{"formula": "SiGeCOS", "sg": "Cc", "xc": "DFT-PBE", "formation energy [eV per atom]": -0.47}
{"formula": "MnFeTe2", "sg": "P-3m1", "xc": "AM05", "remark": "doubtful: it includes the strain energy of another functional's geometry", "formation energy [eV per atom]": 0.12}
{"formula": "Ti3Co3SiGe2", "sg": "P-6", "xc": "MACE-MPA-0 (machine-learned potential)", "formation energy [eV per atom]": -0.66}
{"formula": "delta′-NbN", "experimental value": "NbN (phase not stated): formation enthalpy -246.7 kJ/mol (298 K)", "xc": "DFT (LDA)", "remark": "doubtful: it includes the strain energy of another functional's geometry", "formation energy [eV per atom]": -1.55}
{"formula": "InGaAlP3", "sg": "Cm", "xc": "r²SCAN+D3(BJ)", "remark": "doubtful: it includes the strain energy of another functional's geometry", "formation energy [eV per atom]": -0.53}
{"formula": "PtNiCuAl3", "sg": "P4mm", "xc": "SevenNet-l3i5 (machine-learned potential)", "formation energy [eV per atom]": -0.62}
{"formula": "anti-CdCl2-type Cs2O", "sg": "R-3m", "experimental value": "formation enthalpy -346 kJ/mol (anti-CdCl2 type)", "xc": "BLYP", "remark": "doubtful: it relaxed to a cell whose proportions differ from the given one's by over 8%", "formation energy [eV per atom]": -1.28}
{"formula": "TiSiN2O", "sg": "P21", "xc": "DFT-r2SCAN", "formation energy [eV per atom]": -1.93}
{"formula": "Cd4S2TeSe", "sg": "I-42m", "xc": "DFT (LDA)", "formation energy [eV per atom]": -0.53}
{"formula": "CdHg2Te3", "sg": "Imm2", "xc": "AM05", "remark": "doubtful: it includes the strain energy of another functional's geometry", "formation energy [eV per atom]": -0.25}
{"formula": "ordered Ga0.5Al0.5P", "sg": "P3m1", "xc": "PBE+D3(BJ)", "remark": "doubtful: it includes the strain energy of another functional's geometry", "formation energy [eV per atom]": -0.48}
{"formula": "ordered In0.2Al0.8P0.6As0.4", "sg": "Imm2", "xc": "DFT-PBEsol", "formation energy [eV per atom]": -0.44}
{"formula": "CoPtCu", "sg": "P3m1", "xc": "MACE-MPA-0 (machine-learned potential)", "formation energy [eV per atom]": 0.03}
{"formula": "MgHf2N3I", "sg": "P4/mmm", "xc": "DFT-PBE", "formation energy [eV per atom]": -1.25}
{"formula": "W6Re", "sg": "C2/m", "xc": "DFT-r2SCAN", "formation energy [eV per atom]": 0.03}
{"formula": "Cs2Pt3S4", "sg": "Fmmm", "xc": "DFT (LDA)", "remark": "doubtful: it includes the strain energy of another functional's geometry", "formation energy [eV per atom]": -0.85}